First-principles data

| crystal | symmetry | system | theory | ΔE_sub [eV] |
|---|---|---|---|---|
| Sr3Mg2Cu2As4 | P-3m1 | indium dopant on a magnesium site (In_Mg), 1 in 8 | PET-OMat-S (machine-learned potential) | 1.31 |
| orthorhombic calcium stannate | - | niobium dopant on a tin site (Nb_Sn), 1 in 8 | r²SCAN | -2.41 |